First-principles data

amorphous phase of In-Ga-Zn-O with 3:1:1 cation stoichiometry, Ga atom (with a share of the trapped electrons; neighbours O at 1.87, 1.87 and 1.92 Å; nearest metal Zn at 2.33 Å; 3.32 Å from the defect) at interstitial H (charge -1; as a hydroxyl; nearest metals In at 2.6 Å, In at 2.6 Å, In at 3.2 Å, Ga at 3.3 Å and Zn at 3.7 Å) / HSE06 on r2SCAN geometries (remark: such values missed their lab check; a learned potential made the glass; metals trap two of the electrons, and in HSE06 such forms are almost never as stable as charge +1) / ⁷¹Ga C_Q -26.6 MHz / EFG asymmetry parameter η 0.42
aqueous cleavage of the Si-O bond of Si(OSi(OH)3)2(OH)-OSi(OH)3 (a cluster model of SiO2) by OH⁻, extra explicit waters: 3, etchant: 1 M, mechanism: associative, path: alternative to the lowest found / LC-ωPBE-D3(BJ)/SMD//B3LYP-D4 (remark: this method missed its lab check) / overall free-energy barrier ΔG‡ (25 °C, largest climb from the reactants or any earlier minimum) 75.1 kJ mol⁻¹
aqueous cleavage of the Si-C bond of Si(OH)3-CH2NH2 (a cluster model of a low-k film, as made or after a plasma) by acid hydrolysis with H3O⁺, 3 extra explicit H2O, [etchant] = 1 M, associative pathway / B3LYP-D4/C-PCM (remark: this method missed its lab check) / free energy rise between the two structures that determine the ωB97M-V barrier (25 °C) 176.6 kJ mol⁻¹
CuAu-ordered GaAlAs2 [P-4m2], interstitial C, an ordered alloy / r2SCAN (remark: the spin is unsure; a lower state may be missing) / C local moment for q = -1 (PAW sphere) 0.08 μB
a 5-atom Ti cluster on TiN(111), with a full layer of O in the places of the next N, lowest form found, unreacted with the surface / r2SCAN+rVV10 (remark: this method missed its lab check; rests on an intact structure that is metastable against reacting with the surface; its magnetic state differs between methods; an idealized termination) / cluster binding energy per atom vs. separated adatoms on the surface (positive = bound) -0.77 eV / ΔE for detaching one adatom to infinite separation on the surface -1.06 eV / excess energy per atom relative to the bulk metal 0.40 eV / cohesive energy per atom of the adsorbed cluster, including its bonding to the surface, vs. free atoms (positive = bound) 4.48 eV / dissociation energy into adsorbed 3-atom and 2-atom clusters -1.09 eV
fluorinated w-ZnO(10-10) (11.9 F/nm²), reaction Zn* + F* + HBr(g) → ZnBr* + HF(g) at a top Zn atom (originally bonded to 4 F and 1 O), 1.34 nm^2 surface supercell / HSE06-D3(BJ)//r2SCAN+rVV10 (remark: not checked against measurements; the surface is metastable, as it has a lower form) / reaction energy of the ligand uptake step -0.93 eV
O2 on mixed F/NH-terminated β-Si3N4(0001), 6.0 F and 6.0 NH per nm², adsorbed without dissociation, 0.67/nm² / ωB97M-V//r2SCAN+rVV10 (remark: not checked against measurements) / adsorption energy E_ads (negative = exothermic) -0.15 eV
gas-phase reaction Ni(Me-amd)2 → Ni(Me-amd)(CH3) + CH3NCNCH3, Me-amd: N,N'-dimethylacetamidinate / ωB97M(2)//PBE0-D3(BJ) (remark: the same calculation in ωB97M-V missed its lab check on main-group barriers; the saddle lies below the separated products; a bond opens before this saddle, over an unknown barrier; the products need a change of spin) / enthalpy barrier at 298 K for one step 202.3 kJ mol⁻¹
amorphous SiO2 with 4.1 OH per nm², reaction O-[C4H12NSi]* + Ta(NMe2)5 → O-Ta(NMe2)4* + [C4H12NSi]NMe2 (Ta(NMe2)5 = pentakis(dimethylamido)tantalum) at a full inhibitor layer of bis(dimethylamino)dimethylsilane (bound by SiMe2(NMe2)2 + H* → SiC4H12N* + C2H7N; 2.1 per nm²), less one molecule per cell,, 1.45 nm² cell / optB88-vdW//r2SCAN+rVV10 (remark: not checked against measurements; from a constrained structure, not a true saddle; one patch of a glass that a learned potential made; the reference layer relaxed to a lower form; the slab has a lower form) / apparent activation energy relative to the separated reactants 0.65 eV / activation barrier from the adsorbed state 1.86 eV
Hf(OEt)4 adsorbed on Mo(110), with half a layer of O in threefold hollows (2×1), adsorbed without dissociation, 0.55/nm² / vdW-DF2 / shortest Hf-O bond length between adsorbate and surface 2.25 angstrom
clean Cu(111) surface, reaction [C4H9S]* + AlMe2(OiPr) → Me* + [C4H9S]AlMe(OiPr) (AlMe2(OiPr) = isopropoxodimethylaluminium) at a full inhibitor layer of butanethiol (bound by BuSH → C4H9S* + ½ H2; 6.1 per nm²), cell footprint 1.48 nm², gas pressure set to 10 Pa / transition-state theory on optB88-vdW//r2SCAN+rVV10 (remark: not checked against measurements; from a constrained structure, not a true saddle; with estimated vibrations) / log10 k_fwd (k_fwd in s⁻¹, adsorbed reactant) at 250 °C -23.8
Li-Pt-Al compound LiPtAl2 [No. 225], r2SCAN-relaxed structure / r2SCAN + Boltzmann transport with a constant mean free path (remark: this method missed its lab check) / ordinary RH at 295 K (low-field limit, negative if electron-like) 2.34 ×10⁻¹⁰ m³/C
hydroxylated monoclinic HfO2(-111) surface with terminal and bridging OH densities of 2.3 and 2.3 nm⁻², respectively, reaction O-Hf(C5H5)(NMe2)2* + O3 → O-Hf(NMe2)2(C5H5O3)* (oxidant's insertion; following O-H* + HfCp(NMe2)3 → O-Hf(C5H5)(NMe2)2* + HNMe2; the grafted Hf is bonded to two O of the surface), periodic surface cell, 1.31 nm² / transition-state theory on HSE06-D3(BJ)//r2SCAN+rVV10 (remark: not checked against measurements; a barrierless path may exist; one determinant describes ozone poorly) / log10(rate/s⁻¹) per free site from the gas at 1 Torr, 100 °C -3.9 / log10(rate/s⁻¹) per free site from the gas at 1 Torr, 200 °C -2.7 / log10(rate/s⁻¹) per free site from the gas at 1 Torr, 300 °C -1.9 / log10(rate/s⁻¹) per free site from the gas at 1 Torr, 400 °C -1.3
scission of surface-bound SiH(CH3)3 into surface-bound SiH(CH3)2 and CH3 on Ni(111) / rev-vdW-DF2 (remark: this method missed its lab check; it probably has a faster way to split) / reaction barrier measured from the adsorbed reactant 1.20 eV / transition-state level on the energy profile, with the gas-phase reactant as zero 0.79 eV
the gas-phase reaction [Zr(SMe)4]2 → 2 Zr(SMe)4 / a collision-limit estimate on r2SCAN-D4//PBE0-D3(BJ) (remark: not checked against measurements) / upper limit of log10 k∞ (k∞ in s⁻¹) at 200 °C 4.4 / upper limit of log10 k∞ (k∞ in s⁻¹) at 300 °C 7.4 / upper limit of log10 k∞ (k∞ in s⁻¹) at 400 °C 9.3
F on O's site in amorphous In-Zn oxide (In:Zn = 1:1), at an O site originally bonded to In at 2.10 Å, In at 2.14 Å, In at 2.17 Å, In at 2.18 Å / r2SCAN (remark: a learned potential made the glass; not checked against measurements; one site in one model; in a larger cell the conduction band may take its electrons) / transition level (1+/1−) below Ec -1.39 eV